HSE06 hybrid DFT predicts that Cu_Mg in MgSe4Zn3 (P-43m) (alloy with ordered site occupancies) (remark: a charge may not be stable; this method missed its lab check) has a most positive stable charge state of 1 e.

DD-RSH-CAM gives Ge_Bi in BiSbTe3 (P2/m) (alloy with ordered site occupancies) (remark: this method missed its lab check) a most positive stable charge state of 0.00 e and a q_min (lowest stable charge state) of -1 e.

DD-RSH-CAM predicts that Bi_La in rhombohedral AlLaO3 (remark: a further charge may be stable) has a most positive stable charge state of 0.00 e and a q_min (lowest stable charge state) of -2 e.

r²SCAN with HSE06 band edges predicts that interstitial Mn in zinc-blende ZnS (F-43m) (remark: a lower state may be missing) has a most positive stable charge state of 2 e and a q_min (lowest stable charge state) of 0.00 e.

DD-RSH-CAM gives Ti_i in MgSe8Zn7 (F-43m) (alloy with ordered site occupancies) (remark: a lower state may be missing; a charge may not be stable; a further charge may be stable; this method missed its lab check) a most positive stable charge state of 3 e.

DD-RSH-CAM predicts that Sc_Ga in Al7GaN8 (Cm) (alloy with ordered site occupancies) has a most positive stable charge state of 1 e and a q_min (lowest stable charge state) of 0.00 e.

r²SCAN with HSE06 band edges gives Er_Be in bromellite (BeO) (remark: the carriers may be the host's own; this method missed its lab check) a most positive stable charge state of 1 e.

r²SCAN+rVV10 with HSE06 band edges gives Rh_Ge in cristobalite-like GeSe2 (I-42d) (remark: a further charge may be stable) a most positive stable charge state of 1 e and a q_min (lowest stable charge state) of -3 e.

r²SCAN with HSE06 band edges predicts that Cu_Ga in AlGa3P4 (P-43m) (alloy with ordered site occupancies) (remark: this method missed its lab check) has a most positive stable charge state of 0.00 e and a q_min (lowest stable charge state) of -2 e.

HSE06 hybrid DFT predicts that an Ir-on-Bi substitution in Aurivillius-phase strontium bismuth tantalum oxide (Cmc21) (remark: the carriers may be the host's own; a charge may not be stable; a further charge may be stable) has a most positive stable charge state of 6 e.

r²SCAN+rVV10 with HSE06 band edges gives Cd_In in InSb (remark: this method missed its lab check) a most positive stable charge state of 0.00 e and a q_min (lowest stable charge state) of -1 e.

r²SCAN with HSE06 band edges gives Bi_Cd in zinc-blende CdS (remark: a further charge may be stable) a most positive stable charge state of 1 e and a q_min (lowest stable charge state) of 0.00 e.